Calculated properties

According to r²SCAN+rVV10, Sn₁₅In₃₁MoSbTe₁₆ [P1] has a magnetic moment per atom of 0.00 μB per atom.
At the r2SCAN level, CaSiF₆ [P4/nmm] shows a magnetic moment per atom of 0.00 μB per atom.
At the r2SCAN level, Ba2AgSi3 [Fddd] shows a magnetic moment per atom of 0.00 μB per atom.
According to r²SCAN+rVV10, SnMgAs₂ [Pna2₁] has a magnetic moment per atom of 0.00 μB per atom.